HSE06 on r2SCAN geometries gives an In atom (bonded to 5 O; 2.68 Å from the defect) at interstitial H (charge -1; as a hydroxyl; nearest metals Zn at 2.6 Å, In at 2.7 Å, Ga at 2.7 Å, Zn at 2.8 Å and Ga at 2.9 Å) in low-density a-InGaZnO4 model with ρ = 4.75 g·cm⁻³ (remark: such values missed their lab check, which had only other elements; a learned potential made the glass; metals trap two of the electrons, and in HSE06 such forms are almost never as stable as charge +1; includes a lasting rearrangement of the glass) a ¹¹⁵In quadrupolar coupling constant C_Q of 134 MHz.